formula, theory, ΔS of reaction at 1 bar and 298 K [J/(mol K)], reaction zero-point energy change ΔE_ZPE [kJ/mol]
the gas-phase protolysis GeCl4 + CH3C(O)OH → GeCl3OC(CH3)(O) + HCl, ωB97X-D3(BJ), -11.9, -11.9
vapor-phase conversion of Ti(CH3)Cl3 and AlH(CH3)2 into TiH(CH3)Cl2 and Al(CH3)2Cl by exchange of ligands, ωB97X-D3(BJ), 17.5, -1.4
vapor-phase conversion of IrH(PF3)3 into IrH2I(PF3)3 via HI oxidative addition, ωB97X-D3(BJ), -169.2, 14.2
vapor-phase conversion of SiCl(CH2CH3)(CH3)2 and Zn(C2H5)2 into SiCl(CH2CH3)2(CH3) and Zn(C2H5)(CH3) by exchange of ligands, ωB97X-D3(BJ), -0.2, -0.4